DFT results

Mn6Ga2CN (P4/mmm), -1.5% uniaxial strain along [001]
functional: PBE
lattice constant a: 3.802 Å
lattice constant c: 7.468 Å
density: 7.615 g/cm³
mean distance to the nearest neighbour: 2.034 Å
shortest distance from Mn to its first shell of neighbours: 1.852 Å
longest distance from Mn to its first shell of neighbours: 1.901 Å